Relaxed structures from a DFT study of C on Si's site at the threading edge (a-type) dislocation in SiC (P63mc)

They can include metastable forms and reference structures, such as a clean host or a free molecule. Learned potentials proposed many of the starting structures, and made any amorphous part.

The defect in the dipole's cell (C241Si239), relaxed in r2SCAN:
480
Lattice="13.9724 -16.1839 0.0157 16.7774 16.1839 -0.0009 0 0 10.0766" pbc="T T T"
Si 3 -3.265 0.004
Si 8.907 -3.323 0.009
Si 11.862 -3.199 0.007
Si 9.968 -0.524 0.006
Si 12.998 -0.456 0.007
Si 16.071 -0.41 0.015
Si 26.452 -0.408 0.016
Si 23.277 -0.29 0.049
Si 4.043 2.103 0.01
Si 7.672 2.094 0.024
Si 10.891 2.235 0.004
Si 19.869 2.569 0.012
Si 22.546 2.559 0.012
Si 9.03 4.905 0.002
Si 4.802 -0.771 0.075
Si 7.115 -0.796 0.11
Si 19.222 -0.289 0.059
C 5.955 -3.467 1.849
C 14.819 -13.97 1.899
C 13.483 -11.281 1.898
C 16.623 -11.323 1.907
C 10.414 -11.249 1.889
C 9.004 -8.575 1.881
C 12.035 -8.605 1.892
C 15.114 -8.599 1.9
C 18.232 -8.583 1.906
C 21.337 -8.55 1.909
C 7.487 -5.995 1.875
C 10.508 -5.952 1.886
C 13.533 -5.907 1.896
C 16.617 -5.86 1.9
C 19.748 -5.756 1.909
C 22.871 -5.734 1.909
C 8.911 -3.353 1.885
C 3.01 -3.26 1.886
C 11.863 -3.221 1.895
C 14.899 -3.174 1.897
C 18.022 -3.089 1.898
C 24.556 -3.061 1.899
C 21.289 -2.908 1.913
C 7.295 -0.753 1.937
C 4.669 -0.683 1.925
C 1.814 -0.494 1.875
C 10.055 -0.543 1.887
C 13.021 -0.465 1.894
C 16.08 -0.417 1.906
C 26.443 -0.41 1.907
C 29.545 -0.445 1.899
C 19.251 -0.276 1.942
C 23.238 -0.288 1.937
C 4.102 2.093 1.895
C 7.533 2.06 1.904
C 10.828 2.211 1.896
C 28.468 2.248 1.893
C 13.963 2.282 1.89
C 17.005 2.345 1.881
C 25.41 2.312 1.883
C 19.924 2.573 1.91
C 22.475 2.552 1.91
C 5.828 4.805 1.894
C 8.999 4.881 1.903
C 12.135 4.968 1.894
C 15.202 5.014 1.887
C 18.177 5.111 1.866
C 24.204 5.065 1.867
C 21.189 5.175 1.871
C 10.473 7.677 1.895
C 13.572 7.695 1.889
C 16.614 7.721 1.881
C 19.647 7.711 1.876
C 22.728 7.672 1.875
C 21.195 10.228 1.873
C 18.166 10.34 1.881
C 12.038 10.397 1.888
C 15.125 10.383 1.884
C 16.795 13.036 1.885
C 13.728 13.068 1.885
Si 13.171 -14.862 2.526
Si 11.901 -12.164 2.524
Si 15.006 -12.19 2.523
Si 10.495 -9.487 2.524
Si 13.559 -9.499 2.526
Si 16.667 -9.506 2.526
Si 19.793 -9.52 2.525
Si 5.948 -6.799 2.52
Si 9.005 -6.843 2.522
Si 12.03 -6.835 2.524
Si 15.092 -6.795 2.525
Si 18.207 -6.735 2.528
Si 21.317 -6.687 2.53
Si 7.456 -4.281 2.515
Si 4.442 -4.239 2.514
Si 10.427 -4.201 2.522
Si 13.419 -4.119 2.525
Si 16.509 -4.05 2.526
Si 26.095 -3.988 2.53
Si 19.693 -3.891 2.533
Si 22.899 -3.88 2.535
Si 5.974 -1.769 2.51
Si 8.736 -1.607 2.521
Si 3.177 -1.5 2.531
Si 11.603 -1.435 2.522
Si 14.623 -1.384 2.525
Si 17.778 -1.299 2.529
Si 24.755 -1.279 2.533
Si 27.935 -1.34 2.529
Si 5.722 0.966 2.469
Si 9.33 1.183 2.507
Si 2.352 1.253 2.504
Si 12.507 1.312 2.517
Si 15.585 1.365 2.519
Si 26.854 1.36 2.523
Si 18.608 1.466 2.529
Si 23.811 1.461 2.533
Si 4.21 3.907 2.5
Si 7.438 3.891 2.5
Si 10.624 4.014 2.512
Si 13.724 4.074 2.517
Si 16.758 4.124 2.516
Si 25.628 4.08 2.52
Si 19.701 4.316 2.523
Si 22.672 4.298 2.525
Si 8.938 6.719 2.516
Si 12.046 6.776 2.517
Si 15.116 6.798 2.518
Si 18.133 6.848 2.517
Si 24.24 6.793 2.519
Si 21.182 6.88 2.518
Si 19.657 9.431 2.519
Si 10.463 9.51 2.516
Si 13.576 9.488 2.516
Si 16.631 9.478 2.518
Si 18.251 12.089 2.519
Si 15.23 12.157 2.516
Si 17.029 14.81 2.514
Si 21.309 -1.046 2.586
C 21.197 2.243 2.627
C 21.195 2.043 3.997
C 5.957 -1.855 4.327
C 13.23 -14.866 4.424
C 11.929 -12.171 4.42
C 15.026 -12.192 4.423
C 10.504 -9.496 4.415
C 13.568 -9.505 4.421
C 16.673 -9.507 4.428
C 19.795 -9.531 4.435
C 9.007 -6.852 4.405
C 5.944 -6.808 4.4
C 12.028 -6.848 4.416
C 15.087 -6.803 4.425
C 18.207 -6.74 4.435
C 21.317 -6.695 4.437
C 4.436 -4.266 4.386
C 7.457 -4.311 4.391
C 10.422 -4.226 4.405
C 13.396 -4.135 4.42
C 16.488 -4.061 4.43
C 26.115 -3.995 4.433
C 19.691 -3.883 4.444
C 22.903 -3.88 4.446
C 8.761 -1.682 4.403
C 3.22 -1.52 4.407
C 11.557 -1.462 4.417
C 14.563 -1.407 4.419
C 27.99 -1.351 4.423
C 17.696 -1.321 4.417
C 24.821 -1.292 4.42
C 5.657 1.053 4.413
C 9.297 1.181 4.422
C 2.393 1.259 4.415
C 12.44 1.301 4.42
C 15.494 1.348 4.415
C 26.934 1.35 4.416
C 18.459 1.444 4.41
C 23.944 1.432 4.409
C 4.214 3.918 4.411
C 7.427 3.866 4.415
C 10.605 4.003 4.416
C 13.694 4.061 4.416
C 16.726 4.108 4.415
C 25.654 4.069 4.416
C 19.668 4.32 4.395
C 22.7 4.303 4.396
C 8.929 6.705 4.419
C 12.036 6.767 4.417
C 15.107 6.787 4.414
C 18.12 6.846 4.403
C 24.248 6.796 4.404
C 21.179 6.871 4.395
C 19.654 9.42 4.397
C 10.462 9.502 4.421
C 13.581 9.48 4.415
C 16.634 9.473 4.406
C 15.253 12.148 4.409
C 18.269 12.079 4.4
C 17.082 14.795 4.41
C 21.347 -1.043 4.476
Si 14.857 -13.975 5.046
Si 10.435 -11.258 5.045
Si 13.501 -11.287 5.044
Si 16.63 -11.325 5.04
Si 9.008 -8.58 5.043
Si 12.039 -8.614 5.044
Si 15.115 -8.605 5.044
Si 18.232 -8.59 5.046
Si 21.335 -8.559 5.047
Si 7.482 -6.013 5.041
Si 10.502 -5.967 5.043
Si 13.521 -5.919 5.044
Si 16.606 -5.868 5.046
Si 19.746 -5.761 5.047
Si 22.875 -5.74 5.049
Si 5.95 -3.511 5.045
Si 8.9 -3.408 5.048
Si 3.035 -3.274 5.034
Si 11.833 -3.238 5.043
Si 14.864 -3.187 5.045
Si 4.784 -0.699 5.001
Si 12.947 -0.478 5.047
Si 15.989 -0.423 5.041
Si 26.518 -0.413 5.041
Si 19.093 -0.251 5.046
Si 23.342 -0.283 5.03
Si 7.524 2.018 5.04
Si 4.103 2.108 5.021
Si 10.792 2.205 5.039
Si 28.522 2.239 5.046
Si 13.903 2.268 5.042
Si 19.763 2.574 4.971
Si 22.634 2.553 4.971
Si 5.825 4.796 5.03
Si 8.987 4.86 5.028
Si 12.117 4.957 5.035
Si 15.179 5.002 5.039
Si 18.156 5.113 5.046
Si 24.221 5.07 5.049
Si 21.186 5.154 5.031
Si 10.469 7.665 5.033
Si 13.569 7.686 5.036
Si 16.611 7.717 5.038
Si 19.646 7.7 5.036
Si 22.723 7.661 5.038
Si 21.192 10.215 5.038
Si 18.175 10.333 5.035
Si 12.048 10.39 5.035
Si 15.137 10.378 5.036
Si 16.828 13.028 5.035
Si 13.761 13.063 5.033
Si 17.996 -3.095 5.051
Si 24.582 -3.064 5.052
Si 21.299 -2.902 5.057
Si 7.268 -1.007 5.095
Si 9.984 -0.559 5.064
Si 1.893 -0.501 5.055
Si 29.613 -0.451 5.051
Si 16.909 2.328 5.053
Si 25.496 2.297 5.052
C 19.788 2.57 6.846
C 22.62 2.561 6.844
C 14.847 -13.971 6.941
C 13.494 -11.276 6.934
C 16.623 -11.317 6.936
C 10.432 -11.246 6.931
C 9.008 -8.566 6.923
C 12.038 -8.597 6.931
C 15.114 -8.596 6.937
C 18.234 -8.592 6.944
C 21.338 -8.56 6.946
C 7.487 -5.985 6.915
C 10.498 -5.939 6.925
C 13.523 -5.903 6.934
C 16.614 -5.864 6.943
C 19.748 -5.762 6.948
C 22.87 -5.737 6.949
C 5.952 -3.49 6.906
C 3.032 -3.272 6.904
C 8.874 -3.34 6.914
C 11.825 -3.218 6.927
C 14.871 -3.177 6.935
C 18.009 -3.093 6.948
C 24.567 -3.062 6.95
C 5.128 -0.78 6.875
C 6.775 -0.802 6.889
C 2.017 -0.508 6.937
C 9.827 -0.547 6.941
C 12.904 -0.473 6.934
C 29.647 -0.452 6.939
C 15.956 -0.432 6.93
C 26.556 -0.422 6.932
C 18.982 -0.341 6.911
C 23.5 -0.339 6.905
C 4.102 2.11 6.925
C 7.605 2.087 6.936
C 10.831 2.223 6.935
C 28.517 2.244 6.935
C 13.924 2.279 6.934
C 16.922 2.331 6.938
C 25.496 2.302 6.936
C 5.837 4.787 6.932
C 9.012 4.894 6.924
C 12.134 4.977 6.928
C 15.192 5.017 6.928
C 18.174 5.113 6.923
C 24.21 5.073 6.925
C 21.188 5.195 6.896
C 10.475 7.679 6.929
C 13.574 7.7 6.927
C 16.617 7.726 6.921
C 19.647 7.722 6.911
C 22.726 7.689 6.913
C 21.193 10.235 6.911
C 18.175 10.346 6.915
C 12.043 10.398 6.929
C 15.137 10.388 6.923
C 16.83 13.037 6.918
C 13.754 13.068 6.923
C 21.284 -2.885 6.962
Si 4.575 -2.487 7.545
Si 20.126 0.893 7.549
Si 22.329 0.877 7.544
Si 21.205 3.497 7.528
Si 13.337 -13.054 7.567
Si 16.511 -13.118 7.569
Si 11.984 -10.369 7.565
Si 15.077 -10.399 7.565
Si 18.229 -10.445 7.567
Si 8.967 -10.3 7.567
Si 7.493 -7.698 7.562
Si 10.525 -7.694 7.564
Si 13.567 -7.694 7.564
Si 16.661 -7.685 7.565
Si 19.777 -7.628 7.567
Si 5.956 -5.173 7.562
Si 8.966 -5.085 7.566
Si 11.973 -5.002 7.563
Si 15.028 -4.975 7.564
Si 18.134 -4.905 7.565
Si 24.473 -4.864 7.568
Si 21.299 -4.784 7.571
Si 7.342 -2.539 7.568
Si 10.256 -2.327 7.564
Si 13.272 -2.263 7.562
Si 16.347 -2.219 7.562
Si 26.224 -2.194 7.566
Si 19.517 -2.088 7.57
Si 23.035 -2.084 7.572
Si 3.746 0.34 7.565
Si 8.103 0.336 7.586
Si 0.537 0.443 7.558
Si 11.264 0.446 7.569
Si 14.34 0.495 7.565
Si 25.117 0.532 7.566
Si 28.174 0.476 7.567
Si 17.36 0.554 7.571
Si 5.846 2.92 7.569
Si 9.152 3.086 7.558
Si 12.319 3.183 7.561
Si 15.371 3.236 7.567
Si 27.053 3.174 7.569
Si 24.112 3.337 7.551
Si 18.299 3.372 7.551
Si 7.399 5.763 7.554
Si 10.539 5.856 7.555
Si 13.638 5.909 7.558
Si 16.657 5.972 7.561
Si 19.665 6.008 7.558
Si 22.719 5.977 7.559
Si 21.188 8.525 7.557
Si 8.905 8.591 7.554
Si 12.024 8.596 7.555
Si 15.099 8.615 7.556
Si 18.141 8.603 7.556
Si 19.722 11.168 7.555
Si 13.621 11.288 7.554
Si 16.693 11.269 7.554
Si 18.409 13.905 7.554
Si 15.358 13.96 7.552
C 8.954 -10.295 9.445
C 7.496 -7.683 9.441
C 5.96 -5.143 9.433
C 8.984 -5.068 9.449
C 4.517 -2.474 9.428
C 7.4 -2.498 9.435
C 3.554 0.365 9.434
C 8.302 0.372 9.442
C 20.424 0.899 9.428
C 22.039 0.888 9.425
C 24.075 3.339 9.435
C 18.346 3.379 9.434
C 21.209 3.551 9.39
C 16.674 5.979 9.444
C 19.67 6.027 9.433
C 22.723 5.996 9.433
C 21.194 8.537 9.439
C 15.099 8.622 9.449
C 18.138 8.611 9.442
C 19.708 11.174 9.444
C 13.604 11.296 9.45
C 16.677 11.278 9.448
C 18.359 13.915 9.445
C 15.31 13.967 9.447
C 14.41 -15.73 9.459
C 16.48 -13.11 9.472
C 13.297 -13.044 9.463
C 11.969 -10.361 9.457
C 15.065 -10.392 9.466
C 18.229 -10.447 9.473
C 10.526 -7.686 9.451
C 13.569 -7.684 9.461
C 16.666 -7.679 9.467
C 19.776 -7.62 9.473
C 22.879 -7.588 9.475
C 11.99 -4.986 9.457
C 15.046 -4.962 9.462
C 18.148 -4.894 9.467
C 24.46 -4.858 9.469
C 21.3 -4.786 9.479
C 10.307 -2.304 9.453
C 13.323 -2.247 9.458
C 16.398 -2.204 9.464
C 26.177 -2.188 9.466
C 19.576 -2.083 9.479
C 22.982 -2.083 9.478
C 11.375 0.467 9.452
C 14.437 0.512 9.459
C 24.984 0.546 9.468
C 28.088 0.484 9.462
C 17.506 0.574 9.468
C 5.85 2.877 9.466
C 9.187 3.102 9.466
C 12.364 3.199 9.46
C 27.009 3.185 9.455
C 15.421 3.254 9.454
C 7.401 5.764 9.461
C 10.552 5.866 9.46
C 13.655 5.921 9.454
C 12.024 8.603 9.455
Si 14.794 -13.967 10.086
Si 13.472 -11.27 10.084
Si 16.606 -11.314 10.087
Si 10.409 -11.236 10.083
Si 9 -8.559 10.08
Si 12.033 -8.589 10.082
Si 15.11 -8.589 10.083
Si 18.233 -8.588 10.084
Si 21.338 -8.553 10.087
Si 7.487 -5.964 10.08
Si 10.507 -5.931 10.082
Si 13.535 -5.89 10.082
Si 16.624 -5.852 10.082
Si 19.748 -5.763 10.086
Si 22.871 -5.738 10.086
Si 5.952 -3.427 10.064
Si 14.908 -3.158 10.082
Si 18.041 -3.073 10.079
Si 24.539 -3.048 10.081
Si 21.286 -2.921 10.085
Si 1.886 -0.497 10.067
Si 29.562 -0.443 10.087
Si 13.989 2.292 10.08
Si 17 2.348 10.079
Si 25.429 2.314 10.08
Si 28.46 2.251 10.084
Si 5.837 4.783 10.07
Si 12.158 4.988 10.077
Si 15.218 5.03 10.078
Si 18.204 5.117 10.069
Si 24.187 5.072 10.071
Si 21.192 5.212 10.075
Si 10.483 7.686 10.074
Si 13.58 7.709 10.074
Si 16.624 7.731 10.075
Si 19.652 7.737 10.077
Si 22.73 7.7 10.077
Si 21.198 10.256 10.077
Si 12.036 10.408 10.071
Si 15.126 10.395 10.073
Si 18.165 10.351 10.076
Si 16.794 13.048 10.075
Si 13.72 13.079 10.071

The defect in the dipole's cell (C241Si239), relaxed in r2SCAN:
480
Lattice="13.9724 -16.1839 0.0157 16.7774 16.1839 -0.0009 0 0 10.0766" pbc="T T T"
Si 3.005 -3.27 0.007
Si 8.906 -3.332 0.009
Si 11.858 -3.201 0.007
Si 24.557 -3.041 0.013
Si 9.957 -0.526 0.006
Si 26.483 -0.404 0.018
Si 29.581 -0.442 0.015
Si 19.215 -0.252 0.045
Si 4.044 2.108 0.011
Si 7.653 2.096 0.022
Si 21.186 5.198 0.012
Si 16.804 13.046 0.002
Si 13.734 13.082 0.001
Si 4.807 -0.772 0.076
Si 7.116 -0.803 0.112
C 22.574 2.467 1.822
C 19.714 2.602 1.828
C 14.835 -13.967 1.901
C 10.42 -11.254 1.891
C 13.49 -11.276 1.899
C 16.625 -11.313 1.908
C 8.993 -8.599 1.885
C 12.035 -8.607 1.893
C 15.116 -8.588 1.9
C 18.234 -8.567 1.906
C 21.333 -8.544 1.909
C 7.483 -6.011 1.878
C 10.504 -5.966 1.887
C 13.533 -5.905 1.895
C 16.623 -5.842 1.898
C 22.895 -5.759 1.907
C 19.761 -5.731 1.911
C 5.958 -3.473 1.851
C 8.911 -3.368 1.885
C 3.02 -3.264 1.889
C 11.858 -3.227 1.895
C 14.896 -3.166 1.895
C 18.033 -3.052 1.9
C 24.595 -3.068 1.914
C 21.374 -2.951 1.895
C 7.303 -0.765 1.936
C 4.676 -0.682 1.927
C 1.828 -0.494 1.877
C 10.042 -0.548 1.886
C 12.986 -0.46 1.888
C 16.005 -0.394 1.89
C 26.499 -0.413 1.911
C 29.573 -0.445 1.903
C 23.371 -0.297 1.87
C 19 -0.123 1.872
C 4.1 2.098 1.897
C 7.507 2.056 1.904
C 10.784 2.211 1.892
C 28.5 2.249 1.896
C 13.89 2.296 1.879
C 25.474 2.303 1.887
C 16.859 2.4 1.855
C 5.819 4.813 1.894
C 8.98 4.884 1.9
C 12.106 4.973 1.889
C 15.158 5.04 1.878
C 24.184 5.021 1.882
C 18.148 5.119 1.867
C 21.181 5.135 1.884
C 22.722 7.647 1.879
C 10.469 7.671 1.893
C 13.56 7.703 1.887
C 16.607 7.724 1.88
C 19.649 7.693 1.879
C 21.198 10.216 1.876
C 18.174 10.332 1.884
C 12.047 10.395 1.891
C 15.131 10.383 1.887
C 16.81 13.033 1.889
C 13.751 13.066 1.891
Si 13.197 -14.861 2.531
Si 11.912 -12.163 2.528
Si 15.012 -12.185 2.525
Si 10.496 -9.495 2.526
Si 13.563 -9.495 2.527
Si 16.669 -9.494 2.526
Si 19.789 -9.511 2.526
Si 8.999 -6.863 2.524
Si 5.946 -6.82 2.523
Si 12.031 -6.839 2.525
Si 15.098 -6.784 2.525
Si 18.216 -6.714 2.527
Si 21.325 -6.683 2.532
Si 7.455 -4.296 2.516
Si 4.448 -4.249 2.516
Si 10.426 -4.215 2.522
Si 13.419 -4.119 2.522
Si 16.52 -4.03 2.523
Si 26.123 -3.996 2.539
Si 19.724 -3.854 2.539
Si 5.979 -1.772 2.511
Si 8.734 -1.624 2.52
Si 3.187 -1.503 2.535
Si 11.583 -1.441 2.518
Si 14.581 -1.376 2.511
Si 27.977 -1.344 2.539
Si 17.71 -1.249 2.496
Si 5.704 0.978 2.472
Si 9.291 1.173 2.504
Si 2.361 1.255 2.507
Si 12.45 1.316 2.51
Si 15.486 1.387 2.502
Si 23.906 1.446 2.527
Si 26.906 1.356 2.534
Si 18.404 1.533 2.472
Si 4.206 3.914 2.502
Si 7.422 3.893 2.5
Si 10.597 4.016 2.509
Si 13.686 4.088 2.51
Si 25.641 4.069 2.526
Si 16.699 4.162 2.503
Si 22.65 4.208 2.528
Si 19.667 4.301 2.517
Si 8.93 6.721 2.516
Si 12.035 6.777 2.516
Si 15.098 6.814 2.515
Si 18.123 6.849 2.517
Si 21.18 6.848 2.525
Si 24.227 6.758 2.526
Si 19.662 9.417 2.522
Si 10.477 9.493 2.519
Si 13.58 9.491 2.518
Si 16.634 9.477 2.52
Si 18.263 12.082 2.523
Si 15.247 12.153 2.521
Si 17.05 14.807 2.519
Si 22.958 -3.936 2.551
Si 24.855 -1.287 2.552
Si 21.84 -1.249 2.65
Si 21.096 1.806 2.632
C 5.958 -1.861 4.328
C 13.246 -14.865 4.429
C 11.935 -12.171 4.423
C 15.03 -12.188 4.425
C 10.504 -9.504 4.417
C 13.572 -9.501 4.422
C 16.675 -9.496 4.429
C 19.791 -9.525 4.435
C 9.001 -6.876 4.408
C 12.03 -6.851 4.416
C 5.942 -6.832 4.404
C 15.094 -6.791 4.425
C 18.217 -6.72 4.434
C 21.326 -6.696 4.439
C 4.441 -4.278 4.389
C 7.456 -4.327 4.393
C 10.422 -4.241 4.406
C 13.399 -4.133 4.418
C 16.503 -4.038 4.428
C 26.141 -3.999 4.441
C 19.732 -3.844 4.442
C 8.76 -1.7 4.402
C 3.23 -1.524 4.41
C 11.542 -1.468 4.414
C 14.531 -1.401 4.409
C 28.03 -1.352 4.433
C 17.646 -1.294 4.396
C 21.909 -1.272 4.404
C 5.65 1.057 4.416
C 9.267 1.173 4.421
C 2.4 1.259 4.418
C 12.396 1.305 4.415
C 26.959 1.348 4.425
C 15.425 1.375 4.407
C 23.959 1.427 4.405
C 18.326 1.566 4.386
C 21.12 1.655 4.374
C 4.21 3.922 4.412
C 7.413 3.866 4.415
C 10.583 4.004 4.414
C 13.666 4.073 4.41
C 25.657 4.059 4.418
C 16.679 4.157 4.402
C 22.663 4.187 4.422
C 19.654 4.281 4.395
C 8.924 6.705 4.419
C 12.032 6.764 4.416
C 15.093 6.806 4.41
C 18.117 6.841 4.401
C 21.176 6.835 4.401
C 24.231 6.751 4.411
C 19.66 9.405 4.4
C 10.484 9.475 4.423
C 13.586 9.484 4.417
C 16.639 9.471 4.408
C 15.27 12.145 4.414
C 18.28 12.072 4.403
C 17.101 14.792 4.415
C 22.97 -3.972 4.458
C 24.91 -1.276 4.458
Si 14.866 -13.973 5.049
Si 10.434 -11.264 5.047
Si 13.504 -11.284 5.045
Si 16.631 -11.317 5.041
Si 8.995 -8.609 5.045
Si 12.038 -8.617 5.045
Si 15.117 -8.595 5.044
Si 18.235 -8.577 5.045
Si 21.332 -8.556 5.048
Si 7.479 -6.031 5.043
Si 10.498 -5.984 5.044
Si 13.523 -5.916 5.043
Si 16.615 -5.851 5.044
Si 19.763 -5.742 5.045
Si 5.953 -3.52 5.046
Si 8.9 -3.423 5.049
Si 3.043 -3.279 5.036
Si 11.829 -3.244 5.042
Si 14.865 -3.178 5.041
Si 18.018 -3.068 5.045
Si 4.79 -0.699 5.002
Si 12.917 -0.471 5.043
Si 15.912 -0.382 5.037
Si 7.499 2.014 5.039
Si 4.101 2.111 5.024
Si 10.758 2.205 5.036
Si 13.849 2.284 5.037
Si 25.503 2.287 5.048
Si 16.811 2.404 5.042
Si 19.738 2.548 5.027
Si 5.818 4.801 5.031
Si 8.971 4.862 5.027
Si 12.095 4.961 5.032
Si 15.145 5.031 5.034
Si 24.191 5.01 5.045
Si 18.146 5.107 5.037
Si 21.176 5.109 5.029
Si 22.717 7.634 5.042
Si 10.471 7.657 5.034
Si 13.56 7.696 5.035
Si 16.608 7.717 5.037
Si 19.648 7.682 5.037
Si 21.195 10.201 5.041
Si 18.183 10.325 5.037
Si 12.057 10.391 5.038
Si 15.144 10.377 5.038
Si 16.841 13.025 5.039
Si 13.782 13.064 5.04
Si 22.908 -5.779 5.055
Si 24.614 -3.06 5.057
Si 21.424 -2.939 5.06
Si 7.273 -1.024 5.098
Si 9.971 -0.565 5.062
Si 1.904 -0.503 5.058
Si 29.635 -0.452 5.056
Si 26.559 -0.417 5.053
Si 23.4 -0.299 5.07
Si 18.769 -0.064 5.085
Si 28.536 2.239 5.051
Si 22.579 2.422 5.068
C 14.854 -13.968 6.944
C 10.429 -11.25 6.932
C 13.496 -11.273 6.936
C 16.623 -11.31 6.937
C 8.995 -8.592 6.925
C 12.036 -8.599 6.931
C 15.115 -8.587 6.937
C 18.234 -8.579 6.944
C 21.334 -8.551 6.947
C 7.484 -6 6.917
C 10.494 -5.951 6.926
C 13.524 -5.897 6.933
C 16.619 -5.846 6.941
C 19.754 -5.746 6.946
C 5.953 -3.498 6.908
C 8.874 -3.351 6.915
C 3.036 -3.277 6.906
C 11.823 -3.22 6.926
C 14.875 -3.161 6.932
C 18.02 -3.063 6.941
C 5.131 -0.783 6.876
C 6.775 -0.808 6.889
C 9.82 -0.55 6.94
C 2.022 -0.508 6.94
C 12.898 -0.467 6.929
C 15.97 -0.407 6.917
C 26.536 -0.409 6.942
C 29.65 -0.449 6.944
C 19.105 -0.296 6.871
C 4.101 2.113 6.927
C 7.59 2.088 6.936
C 10.806 2.227 6.932
C 28.527 2.246 6.94
C 13.893 2.293 6.927
C 25.506 2.304 6.932
C 16.886 2.369 6.921
C 19.78 2.552 6.892
C 5.83 4.794 6.932
C 8.998 4.898 6.923
C 12.115 4.984 6.924
C 15.169 5.036 6.921
C 24.18 5.021 6.923
C 18.169 5.11 6.914
C 21.191 5.161 6.897
C 10.47 7.682 6.93
C 13.563 7.713 6.926
C 16.614 7.727 6.92
C 19.649 7.706 6.913
C 22.722 7.668 6.918
C 21.195 10.224 6.914
C 18.179 10.339 6.917
C 12.038 10.419 6.933
C 15.138 10.391 6.926
C 16.837 13.036 6.922
C 13.759 13.077 6.93
C 22.878 -5.738 6.956
C 24.557 -3.004 6.953
C 21.303 -2.887 6.964
C 23.325 -0.151 6.998
C 22.593 2.383 6.976
Si 4.578 -2.492 7.547
Si 19.549 -2.081 7.544
Si 20.34 0.903 7.517
Si 13.344 -13.051 7.57
Si 16.513 -13.112 7.571
Si 11.982 -10.371 7.566
Si 15.077 -10.391 7.566
Si 18.226 -10.434 7.567
Si 8.947 -10.332 7.567
Si 7.486 -7.715 7.565
Si 10.516 -7.71 7.565
Si 13.565 -7.691 7.564
Si 16.662 -7.67 7.565
Si 19.777 -7.614 7.566
Si 22.877 -7.588 7.573
Si 5.956 -5.182 7.564
Si 8.963 -5.097 7.568
Si 11.969 -5.007 7.563
Si 15.029 -4.964 7.562
Si 18.141 -4.885 7.563
Si 21.312 -4.778 7.571
Si 24.467 -4.832 7.572
Si 7.343 -2.547 7.57
Si 10.252 -2.332 7.564
Si 13.268 -2.259 7.559
Si 16.353 -2.2 7.557
Si 26.227 -2.176 7.571
Si 23.008 -2.01 7.578
Si 3.75 0.34 7.567
Si 8.095 0.336 7.586
Si 0.543 0.445 7.562
Si 11.249 0.451 7.567
Si 14.324 0.516 7.563
Si 28.171 0.481 7.574
Si 17.356 0.619 7.565
Si 25.077 0.558 7.571
C 22.289 0.922 7.56
Si 5.838 2.925 7.57
Si 9.131 3.091 7.557
Si 12.289 3.193 7.557
Si 27.058 3.171 7.569
Si 15.334 3.262 7.559
Si 24.1 3.281 7.569
Si 18.285 3.374 7.551
Si 21.208 3.471 7.552
Si 7.389 5.771 7.553
Si 10.524 5.861 7.554
Si 13.616 5.924 7.554
Si 16.649 5.973 7.556
Si 19.666 5.989 7.558
Si 22.712 5.954 7.563
Si 21.188 8.511 7.561
Si 12.013 8.61 7.556
Si 15.095 8.619 7.556
Si 18.142 8.594 7.557
Si 19.725 11.162 7.558
Si 13.623 11.297 7.557
Si 16.698 11.267 7.557
Si 18.416 13.903 7.557
Si 15.365 13.963 7.557
C 22.087 0.89 9.23
C 8.947 -10.309 9.449
C 7.491 -7.695 9.444
C 5.961 -5.15 9.436
C 8.981 -5.078 9.45
C 4.521 -2.477 9.43
C 7.402 -2.505 9.435
C 3.562 0.367 9.436
C 8.293 0.374 9.442
C 11.358 0.472 9.449
C 17.483 0.608 9.435
C 20.468 0.889 9.388
C 15.374 3.276 9.439
C 24.103 3.335 9.436
C 18.308 3.392 9.415
C 21.202 3.542 9.412
C 13.63 5.933 9.449
C 16.658 5.983 9.439
C 19.666 6.016 9.437
C 22.718 5.978 9.44
C 21.193 8.527 9.442
C 15.094 8.625 9.449
C 18.138 8.605 9.444
C 19.712 11.168 9.447
C 18.368 13.914 9.448
C 14.424 -15.727 9.463
C 16.485 -13.103 9.473
C 13.31 -13.04 9.465
C 11.97 -10.361 9.459
C 15.067 -10.383 9.467
C 18.226 -10.435 9.474
C 10.52 -7.696 9.453
C 13.567 -7.68 9.461
C 16.666 -7.664 9.467
C 19.776 -7.605 9.474
C 22.877 -7.585 9.476
C 11.986 -4.989 9.457
C 15.045 -4.951 9.461
C 18.152 -4.873 9.466
C 21.312 -4.779 9.477
C 24.466 -4.848 9.474
C 10.303 -2.307 9.453
C 13.317 -2.241 9.456
C 16.397 -2.183 9.459
C 26.194 -2.182 9.473
C 19.588 -2.06 9.473
C 23.004 -2.079 9.478
C 14.413 0.529 9.451
C 28.11 0.487 9.468
C 25.023 0.554 9.468
C 5.843 2.884 9.467
C 9.164 3.106 9.464
C 12.329 3.208 9.453
C 27.027 3.183 9.455
C 7.391 5.773 9.461
C 10.535 5.872 9.458
C 12.015 8.612 9.454
C 13.61 11.299 9.454
C 16.683 11.276 9.451
C 15.323 13.969 9.452
Si 23.333 -0.278 10.042
Si 22.571 2.538 10.022
Si 19.831 2.563 10.042
Si 14.805 -13.964 10.088
Si 13.477 -11.266 10.086
Si 16.607 -11.305 10.088
Si 10.412 -11.24 10.084
Si 8.994 -8.573 10.082
Si 12.032 -8.591 10.083
Si 15.111 -8.58 10.083
Si 18.233 -8.574 10.084
Si 21.333 -8.544 10.087
Si 7.484 -5.976 10.082
Si 10.504 -5.94 10.082
Si 13.535 -5.886 10.081
Si 16.628 -5.836 10.08
Si 19.755 -5.745 10.086
Si 22.88 -5.737 10.085
Si 5.954 -3.434 10.066
Si 14.908 -3.146 10.079
Si 18.051 -3.047 10.077
Si 21.316 -2.914 10.075
Si 1.897 -0.497 10.07
Si 12.979 -0.448 10.079
Si 16.052 -0.386 10.077
Si 10.86 2.239 10.077
Si 13.947 2.308 10.07
Si 25.456 2.313 10.086
Si 28.479 2.253 10.087
Si 16.946 2.381 10.056
Si 5.829 4.793 10.071
Si 9.013 4.911 10.077
Si 12.134 4.996 10.073
Si 15.189 5.048 10.069
Si 18.187 5.121 10.068
Si 24.184 5.055 10.081
Si 10.476 7.69 10.073
Si 13.569 7.719 10.073
Si 16.617 7.733 10.074
Si 19.651 7.727 10.079
Si 22.727 7.684 10.081
Si 21.2 10.246 10.08
Si 18.169 10.345 10.078
Si 12.039 10.414 10.073
Si 15.129 10.397 10.076
